Calculations on an ordered monolayer of the amine C6H7N (R-NH2 → RNH2*, R = phenyl) on bare Re(0001) (4.36 molecules per nm², 2 per cell) with optB88-vdW on rev-vdW-DF2 geometries (remark: not checked against measurements; not every molecule is bonded to the surface) yield an energy of reaction per attached molecule starting from the unfunctionalised substrate and the gas (negative if downhill) of -1.25 eV.
Calculations on Mg_Al–N_O in α-alumina (charge -1, spin 1/2, about C1 symmetry, nucleus: O with 3 Al at 1.82 to 1.92 Å and 1 Mg at 1.97 Å, 2.88 Å from the atom with the most spin) with HSE06 yield an isotropic part of the ¹⁷O hyperfine tensor of -8.59 MHz, a ¹⁷O anisotropic hfi parameter (A∥ − a)/2 of -3.47 MHz, a ¹⁷O quadrupole coupling constant of 2.40 MHz, a ηQ of 0.58, a ∫(ρ↑ − ρ↓) dV over the atom's Voronoi cell of 0.020 electrons and a spin-up minus spin-down s occupation in the atom's PAW sphere of 0.001 electrons.
Calculations on gaseous CF3SO3H (name: trifluoromethanesulfonic acid) with G0W0@ωB97X-D3(BJ)//ωB97X-D3(BJ) yield a binding energy of occupied level 7, counted from the highest, with levels of like energy grouped of 16.9 eV, a binding energy of occupied level 8, counted from the highest, with levels of like energy grouped of 17.3 eV, a binding energy of occupied level 9, counted from the highest, with levels of like energy grouped of 17.8 eV, a binding energy of occupied level 10, counted from the highest, with levels of like energy grouped of 18.1 eV and a binding energy of occupied level 11, counted from the highest, with levels of like energy grouped of 18.9 eV.
Calculations on the reaction Rh(C2H4)2(acac)* → Rh(C2H4)(acac)* + C2H4* on Rh(111) precovered with 1.3 acac per nm² (1.57 nm² cell, acac: acetylacetonate) with RPBE//rev-vdW-DF2 (remark: DFT didn't follow the whole path) yield a saddle-point energy with respect to the gaseous reactant of 1.64 eV.
With RPBE ΔSCF on r2SCAN+rVV10 geometries, we obtain for a surface Pd atom (bonded to 9 Pd, and to Si of the adsorbate; 0.1 Å above the adsorbate-free surface's top heavy atom) beside reacted SiHMe3 (split into C3H9Si (on Pd) and H (on Pd)) on clean Pd(111) (coverage 0.95 per nm²) (remark: its lab check passed, but had no case like this; other products may be lower) an EB(Pd 3d5/2) (EF = 0, calibrated to one experimental line) of 335.83 eV and a Pd 3d5/2 BE shift from the substrate signal of 0.75 eV.
With PBEsol (partly with r2SCAN force constants) + T-matrix and Boltzmann transport, we obtain for the point defect C_O in β-gallium oxide (threefold (two tetrahedral Ga neighbors) O site, charge -1, 1 unpaired electron, no free-carrier scattering, 1e20 defects/cm³, averaged over directions) (remark: the same calculation in r2SCAN missed its lab check on dopants that give free carriers; the defect's scattering is probably a little low; leaves out scattering by the defect's spin or reorientation) a κph at 300 K for a 20 nm phonon-boundary scattering length of 5.49 W m-1 K-1, a κph at 300 K for a 100 nm phonon-boundary scattering length of 8.87 W m-1 K-1 and a κph at 300 K for a 1000 nm phonon-boundary scattering length of 13.3 W m-1 K-1.
With ωB97M-V without VV10//ωB97X-D3(BJ), we obtain for gaseous Sn(dmae)2 (name: bis(2-dimethylaminoethoxo)tin) (remark: not checked against measurements) an isotropic static electronic polarizability of 24.8 Å³.
With r2SCAN on PBEsol geometries, we obtain for random substitution of cobalt by rhodium in cobalt disilicide (CoSi2) (Fm-3m, No. 225) (2.9 per 100 lattice sites, or 9% of the Co sites) an approximate percentage of the projected density of states at EF on Co atoms of 72 %, an approximate percentage of the projected density of states at EF on Si atoms of 22 % and an approximate percentage of the projected density of states at EF on Rh atoms of 6 %.
With LAK on r2SCAN geometries, we obtain for an In atom (bonded to 5 O at 2.05 to 2.24 Å) in amorphous In-Ga-Zn oxide (In:Ga:Zn = 3:1:1) (defect-free, quenched sample 7) (remark: such values missed their lab check, which had only other elements; a learned potential made the glass) a ¹¹⁵In nuclear quadrupole coupling constant (C_Q) of 278 MHz.
With PBEsol ΔSCF on HSE06 geometries, we obtain for a Ga atom (bonded to 3 N at 1.99 to 2.00 Å; 0.0 Å from the defect's centre; 0.7 Å into the GaN from the interface at the Ga face (0001) of GaN) at a Ga dangling bond (backed by three N) (charge 0; spin moment 1 μB; 0.7 Å into the GaN from the interface at the Ga face (0001) of GaN) in a stack of HfO2 layer on the (0001) surface of GaN (remark: atoms' shifts narrowly missed their lab check; one small model of the interface) an initial-state part of ΔEB(Ga 2p) w.r.t. the mean EB of interior sites in GaN with the defect absent of -0.07 eV and a final-state contribution to the Ga 2p binding-energy shift relative to the mean line inside defect-free GaN of -0.13 eV.
With rev-vdW-DF2, we obtain for the band of the Si-N stretch of NH bonded to Hf and Si (one mode per cell) at the reacting site after the step N-H* + Hf(NMe2)4 → N-Hf(NMe2)3* + HNMe2 on (0001) surface of β-Si3N4 bearing 6.0 NH2 and 6.0 NH per square nanometer (1.5 nm² cell) (remark: the product may have lower forms) an average bond length for the stretching mode of 1.714 Å.
Calculations on the point defect F_O in cubic scandium oxide (Ia-3, No. 206) (net spin 1 μB at charge 0 and 0 μB at charge -1) with r2SCAN (remark: one charge would lose its carrier to a band; such energies were too low in their lab check) yield a vertical defect-to-conduction-band transition energy, initial charge -1 of 0.74 eV and a classical (Franck-Condon) emission energy for radiative hole capture at charge -1 of 3.70 eV.
With r2SCAN+rVV10, we obtain for an adatom of Ni on free-standing monolayer WS2 (2H) under 2% biaxial tension (remark: not checked against measurements) an E^f[D^0] with fcc Ni as the Ni reservoir of 1.78 eV.
With rev-vdW-DF2, we obtain for the band of the wag of CH2 bonded to C and three Ru (one mode per cell) at the reacting site before the step ZnEt* → Zn* + Et* (earlier: ZnEt2 dissociates at its bond to Et) on clean Ru(0001) (1.0 nm² cell) (remark: such values missed their lab check in r2SCAN+rVV10) a band position (harmonic approximation) of 1355 1/cm.
With r2SCAN, we obtain for an In atom (bonded to 5 O; 3.41 Å from the defect) at interstitial H (charge -1; as a hydroxyl; nearest metals Ga at 2.3 Å, In at 2.4 Å, Ga at 2.6 Å, In at 2.6 Å and In at 3.4 Å) in a-InGaO (In:Ga = 3:1) (remark: such values missed their lab check, which had only other elements; a learned potential made the glass; it may ionize in a larger cell; metals trap two of the electrons, and in HSE06 such forms are almost never as stable as charge +1) a ¹¹⁵In nuclear quadrupole coupling constant (C_Q) of -290 MHz and an asymmetry parameter η of the electric field gradient tensor of 0.77.
With HSE06, we obtain for the point defect Os_Zn in wurtzite zinc oxide (P63mc, No. 186) (charge +1, spin 3/2, about Cs symmetry, nucleus: O with 3 Zn at 1.95 to 1.97 Å and 1 Os at 2.25 Å, 2.25 Å from the atom with the most spin) (remark: the ground state is unsure) a p-projected spin magnetization within the atom's PAW sphere of 0.113 electrons.
Calculations on an O atom (bonded to 2 In, 1 Ga and 1 Zn; 2.77 Å from the defect) at an O vacancy with one H 2.2 Å away (charge -1; as H on metal; the missing O was bonded to 1 In, 1 Ga and 1 Zn; the metals nearest to the vacant site are In at 1.6 Å, Ga at 1.7 Å, Zn at 2.5 Å, Zn at 2.7 Å and Ga at 3.7 Å) in non-crystalline InGaZnO4 with r2SCAN (remark: not checked against measurements; a learned potential made the glass; metals trap two of the electrons, and in HSE06 such forms are almost never as stable as charge +1; without the cell's charged background, about 0.2 eV higher per unit of positive charge; with the core hole its sign may differ) yield an initial-state ΔBE(O 1s) vs. the O mean in the defect-free film of 0.07 eV and a defect-induced initial-state shift in the O 1s binding energy of the same atom of -0.31 eV.
With r2SCAN+rVV10 on r2SCAN geometries, we obtain for one impact of a neutral 15 eV Ar atom on isolated h-BN monolayer (incident along the normal, aimed at a point 0.1 Å from the middle of the widest gap between the top atoms, on a line that passes 1.35 Å from N at the top and 1.38 Å from B at the top, slab at 0 K, at the moment of the greatest force on the projectile) (remark: not checked against measurements; one trajectory, not a mean) a potential energy with respect to the substrate at rest and the projectile at infinite separation of 8.75 eV.
Calculations on the point defect Pt_i in ZnMgSe2 (P-4m2, No. 115) (an ordered alloy, with the pure elements as reservoirs) with r2SCAN+rVV10 with HSE06 band edges (remark: a lower state may be missing; not checked against measurements) yield a midgap formation energy of 1.78 eV and an energetically most favorable charge state, Fermi level halfway between VBM and CBM of 0.00 e.
Calculations on the gas-phase addition MoOCl3 + Si2H6 → Mo(SiH3O)(SiH3)Cl3 with CCSD(T)//ωB97X-D3(BJ) (ωB97X-V for some structures) (remark: not checked against measurements; its basis overbinds saddles with such heavy atoms, so the barrier is probably too low) yield a ΔH‡(298 K) relative to separated reactants on the doublet surface of 76.4 kJ/mol.
Calculations on vacancy-mediated ruthenium diffusion in titanium (Ti) (P63/mmc, No. 194) (on Ti's site, paired with a vacancy of Ti) with r2SCAN (remark: this method missed its lab check on differences between solutes; a lower path may be missing) yield an Ea for diffusion, equilibrium cv of 2.80 eV and an activation energy for diffusion with a frozen-in vacancy concentration of 0.47 eV.
With B2GP-PLYP-D3(BJ)//ωB97X-D3(BJ), we obtain for the gas-phase ion-pair formation e⁻ + LaCl2(NEt2) → LaCl(NEt2)⁺ (rearranged) + Cl⁻ + e⁻ (remark: not checked against measurements) a thermochemical onset at 0 K of 6.82 eV.
With r2SCAN, we obtain for the N-doped Σ7 (321)[-111] symmetric tilt grain boundary of fcc Ir (1.21 solute atoms per nm²) (remark: this method missed its lab check) a minimum segregation energy over all sites, relative to the most stable bulk Ir site (negative if bound) of -1.08 eV.
With r2SCAN, we obtain for Ge_Al–Zn_Al in 2H-aluminum nitride (in its lowest form at each charge) (remark: not checked against measurements) a lowest principal elastic dipole moment at charge +1 and EF = Ev (positive sign: defect expands the lattice) of 3.2 eV, a middle principal elastic dipole moment at charge +1, Fermi level at VBM (sign convention: positive expands the crystal) of 3.8 eV and a P1 in the +1 charge state for EF = Ev (elastic dipole principal values ordered P1 ≥ P2 ≥ P3, positive for dilatation of the crystal) of 8.1 eV.
Calculations on W_Hf–H_i in monoclinic hafnium oxide (P21/c, No. 14) (charge -1, spin 1, about C1 symmetry, nucleus: O with 3 Hf at 2.15 to 2.19 Å and 1 W at 2.28 Å, 2.28 Å from the atom with the most spin) with r2SCAN on HSE06 geometries (remark: in a test radical the isotropic part was over 25% off the all-electron value) yield an isotropic part of the ¹⁷O hyperfine tensor of -11.0 MHz and a ¹⁷O anisotropic hfi parameter (A∥ − a)/2 of -2.76 MHz.
With BEEF-vdW on rev-vdW-DF2 geometries, we obtain for an ordered monolayer of the carboxylic acid C12H24O3 (R-COOH → RCOO* + ½ H2, R = 11-hydroxyundecyl) on bare Ta(110) (remark: this kind of calculation missed its lab check; at one density or more, a carboxylate has bent over, and binds through its carbon too) a grafting density σ with minimum energy per molecule (σ = 3.72, 4.35 or 5.21) of 3.72 molecules/nm².
With DD-r2SCAN, we obtain for In_Ge–In_Ge in diamond-cubic germanium (Fd-3m, No. 227) (net spin 1 μB at charge -1 and 0 μB at charge -2) (remark: the pair isn't bound at some charges) a ΔQ in the one-dimensional configuration coordinate diagram (-1/-2) of 2.19 amu^½ Å and a peak atomic displacement for the -1/-2 charge-state pair of 0.07 Å.
Calculations on the P-4m2 phase of InAlP2 with tin substituted for 6.25% of its aluminum atoms (6.8×10²⁰ dopants per cm³) (ordered alloy, periodic array of neutral dopants, at the undoped r2SCAN lattice, no spin-orbit coupling) with HSE06 on r2SCAN geometries (remark: not checked against measurements) yield a calculated average majority-spin in-gap impurity band energy relative to the VBM of 1.95 eV, a calculated lowest energy of the dopant-induced majority-spin band in the gap, referenced to the top of the valence band of 1.78 eV, a calculated top of the majority-spin in-gap impurity band relative to the VBM of 2.07 eV, an occupation of the spin-up (majority) impurity band in the bandgap of 100 %, an in-gap IB weight on Sn (majority spin, ↑) of 31 % and an in-gap IB weight on the NN atoms of Sn (majority spin, ↑) of 45 %.
With r2SCAN ΔSCF on r2SCAN+rVV10 geometries, we obtain for a C atom (bonded to H, C and N; one of 2 alike) of intact adsorbed 1,3-dimethylimidazol-2-ylidene on amorphous SiO2 with a surface fluorine density of 4.1 nm⁻² (coverage 0.69 per nm²) (remark: not checked against measurements; one small patch, and a learned potential made the glass; the surface is metastable, as it has a lower form) a core-level C 1s binding-energy shift (relative to C bonded to H, C and N in gaseous IMe) of 1.13 eV, an initial-state part of the C 1s shift (relative to C bonded to H, C and N in gaseous IMe) of 1.84 eV and a final-state (screening) part of the C 1s shift (relative to C bonded to H, C and N in gaseous IMe) of -0.71 eV.
With PW6B95-D3(BJ)//ωB97X-D3(BJ), we obtain for an intermediate in the gas-phase ligand-exchange reaction ReF6 + AlCl3 → ReClF5 + AlCl2F (doublet, with both the old and the new bonds) (remark: not checked against measurements; strong spin-orbit coupling is left out) an enthalpy at 298 K with respect to the infinitely separated reactants of -33.5 kJ/mol.
With r2SCAN+rVV10 with HSE06 band edges, we obtain for Si on Te's site in rhombohedral Bi2Te3 (R-3m) (on the 6c site with 3 Bi + 2 Te neighbours at a mean 3.36 Å, with the pure elements as reservoirs) (remark: not checked against measurements) a midgap formation energy of 2.46 eV and an energetically most favorable charge state, Fermi level halfway between VBM and CBM of -2 e.
With RPBE, we obtain for Cr at the Σ7 [-111] symmetric tilt boundary with a (321) boundary plane in bcc Mo (one solute atom per 0.93 nm²) (remark: only its sign in r2SCAN was checked against measurements) a ΔW_sep per solute atom (Rice-Wang), solute at the most stable site of either fracture surface, negative for embrittlement of 0.36 eV.